Calculations on a Ni atom occupying a Cr lattice site in CrPt2Pd (space group P4/mmm, no. 123) (substitution level 1/8) with DFT (r2SCAN) yield a spin polarization near E_F of 29.10 % and a maximum local spin moment of 3.303 μB.

With hybrid DFT (HSE06), we obtain for neutral Co on the Y site in Y2Co3Ge (space group R-3m, no. 166) (24 atoms/cell) a spin polarization near E_F of 6.81 %, a total spin magnetic moment of the cell of 16.2 μB and a maximum local spin moment of 1.883 μB.

With hybrid DFT (HSE06), we obtain for L12 MnPt3 (space group Pm-3m, no. 221) (remark: doubtful) a spin polarization near E_F of 7.10 %.

Calculations on SrCoZnP(101) surface (space group P4/nmm, no. 129) (d_slab = 3.5 Å) with HSEsol yield a spin polarization near E_F of 26.08 % and a maximum local spin moment of 1.284 μB.

Calculations on CaCo2B2N(100) surface (space group I4/mmm, no. 139) (d_slab = 6.9 Å) with hybrid DFT (HSE06) (remark: doubtful) yield a spin polarization near E_F of -1.86 %.

Calculations on MnAu12Ag3 (space group P4/mmm, no. 123) with DFT (r2SCAN) yield a spin polarization near E_F of -6.80 % and a maximum local spin moment of 4.465 μB.

Calculations on FePt2(11-20) surface (space group P6_3/mmc, no. 194) (d_slab = 8.6 Å) with DFT-PBEsol (remark: doubtful) yield a spin polarization near E_F of -49.07 %.

Calculations on MnNiSn(110) surface (space group F-43m, no. 216) (d_slab = 8.2 Å) with DFT-PBEsol (remark: doubtful) yield a spin polarization near E_F of -21.16 %.

With DFT (r2SCAN), we obtain for L21 MnCu2Al(110) surface (d_slab = 8.3 Å) (remark: doubtful) a spin polarization near E_F of -20.64 %.

With HISS, we obtain for FeCo5Ga6(001) surface (space group Immm, no. 71) (d_slab = 6.0 Å) (remark: doubtful) a spin polarization near E_F of 12.20 %.

With DFT-PBEsol, we obtain for the (100) surface of MnNi4Ge (space group C2/m) (3.7 Å film) a spin polarization near E_F of -40.28 % and a maximum local spin moment of 3.160 μB.

Calculations on a Li atom occupying a Cu lattice site in CuNi2TeO6 (space group R3, no. 146) (substitution level 1/4) with DFT (r2SCAN) (remark: doubtful) yield a spin polarization near E_F of -63.09 %, a total spin magnetic moment of the cell of 4 μB and a maximum local spin moment of 1.661 μB.

Calculations on VIrCoAl (space group F-43m, no. 216) with DFT (r2SCAN) (remark: doubtful: the average over energy may be far from the value at the Fermi level itself, and can even change the other way) yield a spin polarization near E_F of 91.08 %.

Calculations on a S atom occupying a N lattice site (next to 3 V and 3 Zr) in Zr2Ti2VN5 (space group R3m, no. 160) (substitution level 1/20) with DFT (r2SCAN) (remark: doubtful: the cells may be in different spin or electronic states, so their differences needn't come from the stated change) yield a spin polarization near E_F of -2.01 %, a total spin magnetic moment of the cell of 0.279 μB and a maximum local spin moment of 1.614 μB.

With DFT (r2SCAN), we obtain for a neutral V-on-Ag antisite (site 1 of 2) in VPd12Ag3 (space group P4/mmm) (32-atom cell) a spin polarization near E_F of 19.72 % and a maximum local spin moment of 1.893 μB.

With DFT (LDA), we obtain for the (10-10) surface of MnAl6Si2 (space group P-62m) (5.9 Å film) (remark: doubtful) a spin polarization near E_F of 2.94 %.